Computed values

Task: estimate the r²SCAN result for an Al–Ti defect pair (AlHf–TiHf) in ordered Hf₀.₅Zr₀.₅O₂ (#7) (polar orthorhombic phase, Hf and Zr in alternate (001) planes, charge -1, atom: Ti with 7 O at 1.88 to 2.60 Å, part of the defect).
Answer: Ti Bader charge q (ground state) 2.32 e

Q: What does r2SCAN on r2SCAN+rVV10 geometries give for a surface Ti atom (bonded to H and 8 Si, and to Si of the adsorbate; level with the adsorbate-free surface's top heavy atom; one of 2 alike) beside reacted SiH3Cl (split into SiH3 (on Si and Ti) and Cl (on Ti)) on bare, unpassivated (001) surface of the C54 polymorph of TiSi₂ (coverage = 0.64/nm2) (remark: the thin slab distorts; the surface is metastable, as it has a lower form; other products may be lower)?
A: The ground-state q_Bader(Ti) is 1.30 e and the Ti Bader charge (core-hole state, incl. hole charge) is 0.89 e.

Q: What does r²SCAN give for vacancy-assisted Ti migration in Rh-Al compound RhAl (#221) (on the Rh sublattice, in a pair with one Rh vacancy)?
A: The Bader charge on Ti at the saddle point is 0.83 e, the m_Ti at the TS is 1.24 Bohr magnetons, the relaxation volume ΔV_rel at the transition state is 7.5 Å3, the closest Ti-Al contact in the saddle-point configuration is 2.53 Å and the closest Ti-Rh contact in the saddle-point configuration is 2.91 Å.

Task: estimate the r²SCAN result for vacancy-assisted Ti migration in Ni-Al compound Ni₂Al₃ (#164) (on the Al sublattice, in a pair with one Al vacancy).
Answer: Bader charge on Ti at the saddle point 1.39 e, m_Ti at the TS 0 Bohr magnetons, relaxation volume ΔV_rel at the transition state 0.8 Å3, closest Ti-Ni contact in the saddle-point configuration 2.43 Å and closest Ti-Al contact in the saddle-point configuration 2.79 Å